Task: estimate the r2SCAN+rVV10 result for triclinic Sn$_3$CuAs$_5$ (P1).
Answer: formation energy per atom -0.06 eV per atom

Q: What does r2SCAN+rVV10 give for orthorhombic BiSn$_2$Al (Pmn2$_1$)?
A: The net magnetic moment μ is 0.00 μB/atom.

Q: What does r2SCAN meta-GGA give for GeTaN3 (R-3)?
A: The formation energy per atom is -0.49 eV per atom.

Q: What does r2SCAN meta-GGA give for hexagonal TaGdB$_4$ (P6/mmm)?
A: The formation energy per atom is -0.75 eV per atom.